Calculations on the (20-1) surface of GaAlSe3 (Cc) with r2SCAN+rVV10 yield an E$_{surf}$ of 0.53 J/m2.

Calculations on a (101)-oriented surface of Hf$_{2}$Ti$_{19}$Al$_{39}$ (Pmmm) with DFT (r2SCAN) yield an E$_{surf}$ of 1.97 J/m2.

Calculations on the (110) surface of Ca3Rh4Ge13 (Pm-3n) with DFT (r2SCAN) yield an E$_{surf}$ of 0.89 J/m2.

Calculations on the (01-15) surface of Ge2TeSe (R3m) with r2SCAN+rVV10 yield an E$_{surf}$ of 0.38 J/m2.

With DFT (r2SCAN), we obtain for a (001)-oriented surface of BaW$_{24}$Al$_{4}$B$_{24}$As$_{2}$ (P-42m) (same facet, different termination) an E$_{surf}$ of 0.67 J/m2.

Calculations on the (011) surface of Ta3VNi2 (Fmm2) with DFT (r2SCAN) yield an E$_{surf}$ of 2.85 J/m2.

With DFT (LDA), we obtain for a (11-2)-oriented surface of ScHf$_{8}$TiN$_{12}$ (C2/m) an E$_{surf}$ of 2.09 J/m2.

Calculations on a (001)-oriented surface of MnNb$_{35}$N$_{18}$ (Cm) with DFT-PBEsol yield an E$_{surf}$ of 2.93 J/m2.

With DFT (r2SCAN), we obtain for the (101) surface of Cd2SnSiP4 (I-4) an E$_{surf}$ of 0.83 J/m2.

Calculations on the (100) surface of Ba2Si5N8 (Pmn21) with DFT (r2SCAN) yield an E$_{surf}$ of 1.76 J/m2.

With DFT (r2SCAN), we obtain for the (11-20) surface of Li3Rh3Pd2In2 (R-3m) an E$_{surf}$ of 1.35 J/m2.

Calculations on a (111)-oriented surface of V$_{2}$SiO$_{4}$ (Fd-3m) with r2SCAN+U yield an E$_{surf}$ of 2.08 J/m2.

With DFT (r2SCAN), we obtain for a (321)-oriented surface of CsCl-type LaZn (Pm-3m) an E$_{surf}$ of 0.93 J/m2.

Calculations on a (0001)-oriented surface of ScNi$_{3}$Cu$_{2}$ (R3m) (without spin polarization) with DFT (r2SCAN) yield an E$_{surf}$ of 1.96 J/m2.

Calculations on a (001)-oriented surface of Ti$_{2}$Al$_{5}$Ge (Cmmm) with DFT-PBEsol yield an E$_{surf}$ of 1.65 J/m2.

With r2SCAN+rVV10, we obtain for a (20-23)-oriented surface of ordered Ge$_{0.25}$Si$_{0.75}$C (P6$_{3}$mc) (remark: may be polar) an E$_{surf}$ of 3.62 J/m2.

With r2SCAN+rVV10, we obtain for the (10-14) surface of CuPt-ordered InGaAs2 (R3m) an E$_{surf}$ of 0.91 J/m2.

Calculations on a (100)-oriented surface of CuS$_{2}$ (Pa-3) with DFT (r2SCAN) yield an E$_{surf}$ of 0.28 J/m2.

With r2SCAN+rVV10, we obtain for a (10-1)-oriented surface of alpha-Se$_{4}$N$_{4}$ an E$_{surf}$ of 0.20 J/m2.

Calculations on a (130)-oriented surface of Pa$_{3}$O (Immm) with DFT (r2SCAN) yield an E$_{surf}$ of 1.63 J/m2.

With r2SCAN+U, we obtain for a (10-12)-oriented surface of Mg$_{2}$Ni$_{2}$Ta$_{2}$O$_{9}$ (P-3c1) an E$_{surf}$ of 1.25 J/m2.

With DFT (r2SCAN), we obtain for the (110) surface of Li3Ca2PN4 (P21) (remark: may be polar) an E$_{surf}$ of 1.17 J/m2.

Calculations on the (110) surface of Ra2P (I4/mmm) with r2SCAN+D4 yield an E$_{surf}$ of 0.17 J/m2.

With DFT (r2SCAN), we obtain for a (111)-oriented surface of cubic Laves phase LaAl$_{2}$ an E$_{surf}$ of 1.15 J/m2.

Calculations on a (21-30)-oriented surface of La$_{3}$Lu$_{3}$MoSb$_{2}$ (P-62m) with DFT (r2SCAN) yield an E$_{surf}$ of 0.92 J/m2.

Calculations on a (110)-oriented surface of ordered Hf$_{0.5}$Zr$_{0.5}$Ru (Fm-3m) with DFT (r2SCAN) yield an E$_{surf}$ of 2.39 J/m2.

Calculations on a (110)-oriented surface of TlTe$_{2}$ (I4/mcm) with DFT (r2SCAN) yield an E$_{surf}$ of 0.13 J/m2.

With r2SCAN+rVV10, we obtain for a (102)-oriented surface of LiMg$_{2}$InTe$_{4}$ (I-42m) an E$_{surf}$ of 0.46 J/m2.

Calculations on the (111) surface of IrPO4 (Cmcm) with DFT (r2SCAN) yield an E$_{surf}$ of 1.42 J/m2.

With DFT (r2SCAN), we obtain for a (30-31)-oriented surface of Zr$_{2}$Be$_{4}$H$_{3}$ (P6/mmm) an E$_{surf}$ of 2.06 J/m2.

With DFT (r2SCAN), we obtain for a (001)-oriented surface of KIr$_{2}$As$_{2}$ (I4/mmm) an E$_{surf}$ of 0.34 J/m2.

With r2SCAN+D4, we obtain for a (0001)-oriented surface of Pt$_{2}$Te (P-3m1) an E$_{surf}$ of 0.24 J/m2.